{"compound": "bare alpha-Al2O3 (0001)", "system": "surface Al atom (bonded to 3 O, and to C of the adsorbate; 0.3 Å above the adsorbate-free surface's top heavy atom) beside intact adsorbed BMe3, coverage 0.73 per nm²", "method": "r2SCAN ΔSCF on r2SCAN+rVV10 geometries", "remark": "its lab check passed, but had no case like this", "core-level Al 2p3/2 binding-energy shift (relative to the substrate's own line) [eV]": 0.36, "initial-state part of the Al 2p3/2 shift (relative to the substrate's own line) [eV]": 0.06, "final-state (screening) part of the Al 2p3/2 shift (relative to the substrate's own line) [eV]": 0.30}